Simulation summary

With BEEF-vdW on rev-vdW-DF2 geometries, we obtain for an ordered monolayer of the alkyne C8H6 (R-C≡CH → RCC* + ½ H2, R = phenyl) on pristine Al(111) (molecular coverage 3.63 nm⁻², 1 per periodic cell) (remark: not checked against measurements; a thicker slab binds a little more weakly) a per-molecule reaction energy ΔEr (from the uncoated surface and gaseous reactant, ΔEr < 0 favorable) of -0.64 eV.
With optB88-vdW on rev-vdW-DF2 geometries, we obtain for an ordered monolayer of the sulfonic acid C12H26O3S (R-SO3H → RSO3* + H*, R = dodecyl, H* on a surface anion) on pristine (100) face of MgO (molecular coverage 3.79 nm⁻², 1 per periodic cell) (remark: not checked against measurements) a per-molecule reaction energy ΔEr (from the uncoated surface and gaseous reactant, ΔEr < 0 favorable) of -3.20 eV.